Computed values

delta-dinickel silicide, (100)-oriented surface, spin polarisation off by r²SCAN => work function 4.83 eV; vs experiment: Ni2Si (Pnma): work function 4.9 eV
NaIn3 (Pnma), (110) surface by r²SCAN => work function 3.72 eV